Calculated properties

Compound  System  Functional  Remark  Quadrupole coupling C_Q of ¹⁷O [MHz]  Field-gradient asymmetry η
amorphous InGaZnO4 of low density (5.24 g/cm³)  O atom (bonded to 1 In, 1 Ga and 1 Zn; 3.61 Å from the defect) at an O vacancy (charge +2; the missing O was bonded to 2 In and 2 Zn; nearest metals Zn at 2.3 Å, Zn at 3.1 Å, In at 3.1 Å and In at 3.2 Å)  r2SCAN  such values missed their lab check; a learned potential made the glass  -4.96  0.46